| Crystal | Case | Functional | Remark | Result |
|---|---|---|---|---|
| amorphous Hf79Si21 oxynitride with 7% N | - | r2SCAN+rVV10 | a learned potential made the glass | Born effective charge averaged over Hf atoms 4.86 e; Born effective charge averaged over N atoms -2.85 e; Born effective charge averaged over O atoms -2.34 e; Born effective charge averaged over Si atoms 3.53 e |
| amorphous La2O3 | Ru on La's site | HSE06 | this method missed its lab check; a learned potential made the glass | σ[ε$_{vert}$(+3→+2) − E$_{VBM}$] over sites 0.42 eV; σ[ε$_{vert}$(+2→+1) − E$_{VBM}$] over sites 0.18 eV; σ[ε$_{vert}$(+1→+2) − E$_{VBM}$] over sites 0.12 eV; σ[ε$_{vert}$(+1→0) − E$_{VBM}$] over sites 0.13 eV; σ[ε$_{vert}$(0→+1) − E$_{VBM}$] over sites 0.14 eV; σ[ε$_{vert}$(0→-1) − E$_{VBM}$] over sites 0.16 eV |